NaScOsH6 [F-43m], at 8 GPa
functional: PET-OMat-S (machine-learned potential)
average volume per atom: 8.1 A^3/atom